adlayer of ZrCp on Al-terminated D023-ZrAl3(110), 1.47 nm² cell by optB88-vdW//rev-vdW-DF2 (remark: not checked against measurements; a forced packing, past saturation) -> average formation energy per adsorbate with respect to solid Zr, CH4 gas and H2 gas, 4.8 adsorbates/nm² 4.42 eV, average formation energy per adsorbate with respect to solid Zr, CH4 gas and H2 gas, 5.4 adsorbates/nm² 4.76 eV
Al/Cu-terminated η2-CuAl(001) slab (axes b < c < a) with adsorbed atomic Si, 1.23 nm² cell by rev-vdW-DF2 (remark: not checked against measurements) -> mean formation energy per adsorbate at 0.8 per nm², against SiH4(g) and H2(g) -0.44 eV, mean formation energy per adsorbate at 2.4 per nm², against SiH4(g) and H2(g) -0.30 eV, mean formation energy per adsorbate at 4.1 per nm², against SiH4(g) and H2(g) -0.24 eV, mean formation energy per adsorbate at 10.6 per nm², against SiH4(g) and H2(g) -0.05 eV, mean formation energy per adsorbate at 12.2 per nm², against SiH4(g) and H2(g) -0.05 eV, mean formation energy per adsorbate at 14.6 per nm², against SiH4(g) and H2(g) -0.03 eV